## amorphous InGaZnO4 of low density (4.75 g/cm³), Zn atom (bonded to 4 O; 2.71 Å from the defect) at an O vacancy holding one H (charge -1; as H on metal; the missing O was bonded to 3 In; nearest metals In at 1.6 Å, In at 1.9 Å, In at 2.1 Å, Zn at 3.0 Å and Zn at 3.3 Å)
HSE06 on r2SCAN geometries results
remark: such values missed their lab check; a learned potential made the glass; it may ionize in a larger cell; metals trap two of the electrons, and in HSE06 such forms are almost never as stable as charge +1
nuclear quadrupole coupling constant C_Q of ⁶⁷Zn: 38.4 MHz